Task: estimate the rev-vdW-DF2 result for the band of the torsion of OH bonded to Si (one mode per cell) at the reacting site before the step O-H* + SiMe3(NC4H8) → O-SiMe2(NC4H8)* + CH4 on amorphous SiO2 slab bearing 4.1 OH per square nanometer of surface (1.5 nm² surface cell) (remark: such values missed their lab check in r2SCAN+rVV10; one small patch, and a learned potential made the glass; less sure, as it couples to atoms that were held).
Answer: harmonic frequency 544 cm-1

Q: What does r²SCAN+rVV10 give for the band of the up-and-down vibration of H bonded to three Mo (mixed with the in-plane vibration of H bonded to three Mo; one mode per cell) at the reacting site after the step NH2* → NH* + H* (earlier: NH2 is adsorbed alone) on bare Mo(110) (1.1 nm² cell) (remark: such values missed their lab check in r2SCAN+rVV10; the product may have lower forms)?
A: The harmonic frequency is 1217 cm-1 and the harmonic frequency of the deuterated isotopologue (D replacing H) is 861 cm-1.

Q: What does rev-vdW-DF2 give for the band of the in-plane vibration of H bonded to three Ir (the lower in wavenumber of 2 such; one mode per cell) at the reacting site after the step SiHMe3 → SiMe3* + H* on bare Ir(111) surface (1.0 nm² surface cell) (remark: such values missed their lab check in r2SCAN+rVV10; the product may have lower forms)?
A: The harmonic frequency is 584 cm-1.

Task: estimate the r²SCAN+rVV10 result for the band of the antisymmetric Si-N stretch of NH2 bonded to two Si (one mode per cell) at the reacting site before the step N-MoF5* + N2H4 → N-MoF4(NHNH2)* + HF (earlier: MoF6 binds at N-H and loses F as HF; one surface proton had also moved) on β-Si3N4(0001) with 6.0 NH2/nm² and 6.0 NH/nm² (1.5 nm² surface cell) (remark: such values missed their lab check in r2SCAN+rVV10; less sure, as it couples to atoms that were held).
Answer: harmonic frequency 731 cm-1

Q: What does r²SCAN+rVV10 give for the band of the symmetric Ge-Si stretch of Si bonded to two Cl and two Ge (mixed with the symmetric Si-Cl stretch of Cl bonded to Si; one mode per cell) at the reacting site after the step SiCl2(g) → SiCl2* (at the two atoms of one dimer (bare Ge and bare Ge)) on otherwise hydrogen-saturated 2×1 silicon (001) surface (2.4 nm² surface cell) (remark: the product may have lower forms; less sure, as it couples to atoms that were held)?
A: The harmonic frequency is 304 cm-1.

Task: estimate the GGA-PBEsol result for the band of the Al-O stretch of OH2 bonded to Al (mixed with the motion of the slab's own bonds; 3 modes per cell) on (3 OH + H2O)/AlN(0001) with one adsorbate atop every surface Al (1.0 nm² surface cell) (remark: the slab has an unscreened polarization field).
Answer: harmonic vibrational frequency (intensity-weighted average) 605 cm-1

Task: estimate the rev-vdW-DF2 result for the band of the O-H stretch of weakly hydrogen-bonded OH bonded to Hf and two La (one mode per cell) at the reacting site after the step O-H* + O-HfCl3* → (O)2HfCl2* + HCl (earlier: HfCl4 binds at O-H and loses Cl as HCl) on hydroxylated hexagonal La2O3(0001) surface with 10.0 OH/nm² (1.2 nm² surface cell) (remark: such values missed their lab check in r2SCAN+rVV10; one of several forms of this termination; the product may have lower forms).
Answer: harmonic frequency 3546 cm-1

Q: What does GGA-PBEsol give for the band of the bend of OH bonded to Al and Hf (mixed with the Al-C stretch of CH2 bonded to Al and C; the lower in wavenumber of 2 such; one mode per cell) at the reacting site after the step O-H* + AlEt3 → O-AlEt2* + C2H6 on hydroxylated monoclinic HfO2(-111), with 2.3 terminal OH and 2.3 bridging OH per nm² (1.3 nm² cell) (remark: such values missed their lab check in r2SCAN+rVV10; the product may have lower forms)?
A: The harmonic frequency is 569 cm-1.